When PaHBr2 (R3m) is calculated with r2SCAN+rVV10, the formation enthalpy is -1.28 eV atom⁻¹.
We ran r2SCAN+rVV10 on CsTl2U3S8 (Cm, #8) and found that its formation enthalpy is -1.40 eV atom⁻¹.
We ran r2SCAN+U on Ca3MnO4 (Pmmm, #47) and found that its formation enthalpy is -2.94 eV atom⁻¹.
When C7H11ClN2OS (C2) is calculated with r2SCAN+rVV10, the formation enthalpy is -0.22 eV atom⁻¹.
We ran r2SCAN+rVV10 on Hg2IrF6 (P42/mnm) and found that its formation enthalpy is -1.49 eV atom⁻¹.
We ran r2SCAN+U+rVV10 on (NH4)2Mn(H2P2O7)2·2H2O (P-1, #2) and found that its formation enthalpy is -1.54 eV atom⁻¹.
We ran r2SCAN+rVV10 on BaAu2Bi2 (I4/mmm, #139) and found that its formation enthalpy is -0.54 eV atom⁻¹.
We ran r²SCAN on SrSc2MgAu4 (R-3m, #166) and found that its formation enthalpy is -0.74 eV atom⁻¹.
When NaAu3HfTe4 (P-43m, #215) is calculated with r2SCAN+rVV10, the formation enthalpy is -0.45 eV atom⁻¹.
We ran r²SCAN on La2PdPtZn (P21/m, #11) and found that its formation enthalpy is -0.87 eV atom⁻¹.
When FePd5Ga2 (Pbam, #55) is calculated with r²SCAN, the formation enthalpy is -0.46 eV atom⁻¹.
When SrPb2SnBr8 (P2/m, #10) is calculated with r2SCAN+rVV10, the formation enthalpy is -1.29 eV atom⁻¹.
We ran r2SCAN+rVV10 on Ta2VTe2Se4 (P3m1, #156) and found that its formation enthalpy is -0.74 eV atom⁻¹.
When Bi2NbO5F (Pca21, #29) is calculated with r²SCAN, the formation enthalpy is -2.19 eV atom⁻¹.
When LiTlMn2Cl6 (C2/c, #15) is calculated with r2SCAN+U+rVV10, the formation enthalpy is -1.54 eV atom⁻¹.
When TaMoPt6 (Pmm2, #25) is calculated with r²SCAN, the formation enthalpy is -0.54 eV atom⁻¹.
When Mg8NiIr2 (C2/m) is calculated with r²SCAN, the formation enthalpy is -0.22 eV atom⁻¹.
We ran r²SCAN on Ti3Ir4In (P4/mmm, #123) and found that its formation enthalpy is -0.80 eV atom⁻¹.
We ran r²SCAN on Sc5ZrSn3 (P63/mcm, #193) and found that its formation enthalpy is -0.62 eV atom⁻¹.
When La3IrSn3Ge2 (P-62m, #189) is calculated with r²SCAN, the formation enthalpy is -0.77 eV atom⁻¹.
When Co2Ir3Pt2 (Cmmm, #65) is calculated with r²SCAN, the formation enthalpy is 0.00 eV atom⁻¹.
We ran r²SCAN on Ba2CuAg (Pmc21) and found that its formation enthalpy is -0.11 eV atom⁻¹.
When Y4Ru2Cu (R-3m, #166) is calculated with r²SCAN, the formation enthalpy is -0.28 eV atom⁻¹.
We ran r²SCAN on YCu8Zn3 (P3m1, #156) and found that its formation enthalpy is -0.07 eV atom⁻¹.
When Sc4Hf3O12 (P1) is calculated with r²SCAN, the formation enthalpy is -3.82 eV atom⁻¹.
We ran r²SCAN on MgVRh (P4/nmm, #129) and found that its formation enthalpy is -0.43 eV atom⁻¹.
When ScPtZn11 (C2/m) is calculated with r²SCAN, the formation enthalpy is -0.27 eV atom⁻¹.
We ran r2SCAN+rVV10 on CsNaTiTe3 (C2/c, #15) and found that its formation enthalpy is -1.04 eV atom⁻¹.
When Ni5AlTe2 (I4/mmm, #139) is calculated with r2SCAN+rVV10, the formation enthalpy is -0.34 eV atom⁻¹.
We ran r2SCAN+U on Sr2CoTcO6 (P-1, #2) and found that its formation enthalpy is -2.33 eV atom⁻¹.
We ran r²SCAN on AgCoSe4 (P2/m) and found that its formation enthalpy is -0.16 eV atom⁻¹.
When C16H11BrI2Te (P-1, #2) is calculated with r2SCAN+rVV10, the formation enthalpy is 0.06 eV atom⁻¹.